Simulation summary

## TiTa2NbMo4 (space group R-3m), (11-20) surface, 11.3 Å film
GGA-PBEsol results
work function: 4.64 eV

## SnSb3 (space group R-3m), (0001) surface, 11.0 Å film
r2SCAN+SOC results
remark: doubtful
mean density of states in a window of roughly ±0.2 eV centred on E_F: 0.335 states/eV per atom

## ordered Sn0.5Ge0.5S0.5Se1.5 (space group C2/m), neutral Se on the Sn site, 24-atom supercell, referenced to the pure elements
r2SCAN+D3(BJ) results
defect formation energy: 2.21 eV

## Na16Ba6N (space group Im-3m), neutral Na-site vacancy (8-fold site), 46-atom supercell, referenced to the pure elements
GGA-PBEsol results
defect formation energy: 0.39 eV